{"compound": "lithium orthomolybdate (Li2MoO4)", "space_group": "Fddd", "measured": "Li2MoO4 (R-3): density = 3.03 g/cm³ (single crystal)", "method": "PBE", "density [g/cc]": 2.59, "energy above the convex hull of competing phases [meV/atom]": 26, "cohesive energy per atom [eV atom⁻¹]": 5.33}
{"compound": "Pd3Te3Y2", "space_group": "Cc", "method": "r²SCAN+rVV10", "density [g/cc]": 7.19, "energy above the convex hull of competing phases [meV/atom]": 30, "cohesive energy per atom [eV atom⁻¹]": 4.77}
{"compound": "Cl2CuFRb", "space_group": "C2/c", "method": "r2SCAN", "density [g/cc]": 3.36, "energy above the convex hull of competing phases [meV/atom]": 25, "cohesive energy per atom [eV atom⁻¹]": 3.31}
{"compound": "AgScP2S6", "space_group": "P-31c", "method": "r2SCAN", "density [g/cc]": 3.01, "energy above the convex hull of competing phases [meV/atom]": -37, "cohesive energy per atom [eV atom⁻¹]": 3.93}
{"compound": "NbFeGe", "space_group": "P-62m", "method": "PBE", "density [g/cc]": 8.38, "energy above the convex hull of competing phases [meV/atom]": -47, "cohesive energy per atom [eV atom⁻¹]": 5.58, "D(EF) [per eV per atom]": 0.50}
{"compound": "scheelite-type europium orthoniobate", "method": "r2SCAN", "density [g/cc]": 6.64, "energy above the convex hull of competing phases [meV/atom]": -88, "cohesive energy per atom [eV atom⁻¹]": 6.48}
{"compound": "Nb2Sn2Ta3Ti", "space_group": "Pmm2", "method": "PBE", "density [g/cc]": 11.26, "cohesive energy per atom [eV atom⁻¹]": 6.37, "D(EF) [per eV per atom]": 1.24}
{"compound": "Cs2HgCl4", "space_group": "I4/mmm", "method": "r2SCAN", "density [g/cc]": 4.10, "energy above the convex hull of competing phases [meV/atom]": -5, "cohesive energy per atom [eV atom⁻¹]": 2.69}
{"compound": "Ga2RhRu", "space_group": "Fm-3m", "method": "r2SCAN", "density [g/cc]": 10.61, "energy above the convex hull of competing phases [meV/atom]": -16, "cohesive energy per atom [eV atom⁻¹]": 4.93, "D(EF) [per eV per atom]": 0.25}
{"compound": "PTeO3F3", "space_group": "Cc", "method": "r2SCAN", "density [g/cc]": 3.08, "energy above the convex hull of competing phases [meV/atom]": 3, "cohesive energy per atom [eV atom⁻¹]": 4.24}
{"compound": "K3Cu3P2", "space_group": "R-3m", "method": "r2SCAN", "density [g/cc]": 3.32, "energy above the convex hull of competing phases [meV/atom]": -48, "cohesive energy per atom [eV atom⁻¹]": 3.04}
{"compound": "BiS4Se2Y3", "space_group": "P2_1/m", "method": "r²SCAN+D4", "density [g/cc]": 4.47, "energy above the convex hull of competing phases [meV/atom]": 79}